Simulation summary

| Compound | System | Theory | Remark | Forward barrier [eV] |
|---|---|---|---|---|
| V_O near the a-La2O3/a-SiO2 interface | 1.2 Å into the amorphous SiO2 from interface 1, total charge 0, reaction: Si-Si + HF → Si-F + H-Si | DFT-r2SCAN | one path at one site in one model; may include a change elsewhere in the stack; not checked against measurements | 1.52 |